At the DFT-r2SCAN level, MnO6SrW (space group P312, trigonal) shows a heat of formation of -2.6 eV per atom. According to DFT-HSE06, CrMgRh2 (space group P4/mmm, tetragonal) has a wavenumber of the lowest-lying optical phonon at the Brillouin zone centre (negative if imaginary) of 148.1 1/cm. According to CHGNet 0.3.0 (machine-learned potential), AlFeO4 (space group I41md, tetragonal) has a volume per atom of 10 A^3/atom. At the WC level, Co2Nb5 (space group I4/mmm, tetragonal) shows a density of electronic states g(E) within roughly 0.2 eV on either side of the Fermi level of 1.215 states/eV per atom.